DFT results

We ran HSE06 hybrid DFT on Mn substituting for Co in CuNiCoSi [F-43m] (1 out of 8) (remark: doubtful: it includes the strain energy of another functional's geometry) and found that its substitution energy is 0.80 eV.
When Zn substituting for Ag in Ga2InAg [P4/mmm] (1 out of 8) is calculated with r2SCAN meta-GGA (remark: doubtful), the substitution energy is 0.10 eV.
We ran DFT (PBEsol) on Cd substituting for Pd (site 1 of 2) in CuPd2Mg [I4/mmm] (1 out of 16) and found that its substitution energy is 0.72 eV.
When Ru substituting for vanadium in L10 IrV [P4/mmm] (1 out of 16) is calculated with r2SCAN meta-GGA, the substitution energy is 0.40 eV.
We ran r²SCAN-L on Ag substituting for Pt in Al4Ni2PtRu [P4/mmm] (1 out of 4) (remark: doubtful: it includes the strain energy of another functional's geometry) and found that its substitution energy is 2.38 eV.
We ran PET-OMAD-S+D3(BJ) (machine-learned potential) on Sb substituting for Te (6-fold site) in CuYBaTe3 [Cmcm] (1 out of 18) and found that its substitution energy is 1.49 eV.
When Ge substituting for As in Cu2CaAs2 [P-3m1] (1 out of 18) is calculated with vdW-DF2 (remark: doubtful: it includes the strain energy of another functional's geometry), the substitution energy is 0.53 eV.
When Sr substituting for Ca (13-fold site) in Ca4In2O [I41/amd] (1 in 16) is calculated with r2SCAN meta-GGA, the substitution energy is 0.36 eV.
We ran MACE-MPA-0 (machine-learned potential) on K substituting for Ba in LaBaF5 [C2/c] (1 out of 6) and found that its substitution energy is 3.85 eV.
We ran DFT (PBEsol) on Cd substituting for In (site 2 of 2) in TlIn4I5 [C2/m] (1 in 12) and found that its substitution energy is 0.84 eV.
When Ca substituting for Y in ThSi2-type yttrium disilicide [I4_1/amd] (1 out of 10) is calculated with N12, the substitution energy is 1.12 eV.
We ran r2SCAN meta-GGA on Sn substituting for P in chalcopyrite cadmium germanium phosphide [I-42d] (1 out of 16) and found that its substitution energy is 1.58 eV.
When Cd substituting for Au (next to 7 Ag, 3 Au and 2 Sn) in Sn2Ag5Au5 [C2/m] (1 out of 15) is calculated with BEEF-vdW (remark: doubtful: it includes the strain energy of another functional's geometry), the substitution energy is 0.01 eV.
When N substituting for O in Hg5O4Cl2 [Ibam] (1 in 16) is calculated with DFT-LDA (remark: doubtful: it includes the strain energy of another functional's geometry), the substitution energy is 3.45 eV.
When Pr substituting for La in BiLa3O6 [R-3] (1 out of 12) is calculated with PET-OMat-S (machine-learned potential), the substitution energy is 0.34 eV.
We ran DFT (PBEsol) on O substituting for N in V4CP2N [P-3m1] (1 out of 4) and found that its substitution energy is -0.48 eV.